Simulation summary

1. RbAuI2Br [P-1]: MS2 (remark: doubtful: it includes the strain energy of another functional's geometry) mixing energy relative to RbAuI₃ and RbAuBr₃ in the C2/m structure 3.737 meV per atom